DFT results

At the GW (G₀W₀@r2SCAN) level, PbFe<sub>2</sub>S<sub>4</sub> (I4/m, No. 87) shows a calculated min. direct gap of 1.802 eV.

According to LDA (VWN), IrPdGe<sub>4</sub> (P4/mmm, No. 123) (lattice fixed to that of IrNiGe<sub>4</sub>) has an electronic density of states near the Fermi level (within about 0.2 eV) of 0.249 states/eV per atom.

At the HISS level, TiNbVBi (I4/mmm, No. 139) (biaxially strained by +1% in the (100) plane) shows an electronic density of states near the Fermi level (within about 0.2 eV) of 0.344 states/eV per atom, a strain-induced change in total energy of 3.126 meV atom⁻¹ and a mean in-plane stress σ<sub>∥</sub> (positive = tensile) of 2.690 GPa.

At the DFT (r2SCAN) level, HgP2 (Pna21) (remark: without LO-TO splitting) shows a highest phonon wavenumber at q = 0 (without LO–TO splitting) of 463 cm⁻¹.